| compound | space group | method | volume [Å³/atom] |
|---|---|---|---|
| Al3AsTe3 | Cm | r²SCAN+rVV10 | 28.7 |
| Cs$_{2}$NaSbBr$_{6}$ | #225 | r²SCAN+rVV10 | 35.5 |